{"compound": "LuPtSn", "space_group": "P-62m", "system": "(10-10) surface, 19.1 Å film", "method": "HSE06", "electron work function [eV]": 3.5}
{"compound": "AlB2", "space_group": "No. 191", "system": "Cr substitutional on Al, doped with 12.5% chromium", "method": "r²SCAN", "electronic density of states near the Fermi level (within about 0.4 eV) [states/eV per atom]": 0.148, "spin polarisation of the electronic states near the Fermi level [%]": -7.39}
{"compound": "Pt2S2Se4Ti", "space_group": "No. 164", "system": "neutral S vacancy, relative to the pure elements, supercell of 36 atoms", "method": "vdW-DF-C09", "remark": "doubtful: it includes the strain energy of another functional's geometry", "E_f [eV]": 3.1}
{"compound": "HfSe7Te3Zr4", "space_group": "No. 156", "system": "neutral Zr vacancy (site 4 of 4), cell size N_atoms = 45", "method": "optB88-vdW", "electronic density of states near the Fermi level (within about 0.4 eV) [states/eV per atom]": 0.371}